First-principles data

With AM05, we obtain for a (001)-oriented surface of PtSrSi (P213, #198) (13.1 Å film) a near-Fermi-level density of states (DOS, window half-width ≈ 0.2 eV) of 0.434 states/eV per atom. Calculations on a (11-20)-oriented surface of PdFe (R-3m, #166) (6.8 Å film) with DFT (r2SCAN) yield a near-Fermi-level density of states (DOS, window half-width ≈ 0.2 eV) of 0.803 states/eV per atom, a spin polarisation near the Fermi level of -57.95 % and a max. atomic spin moment m_s of 3.276 Bohr magnetons.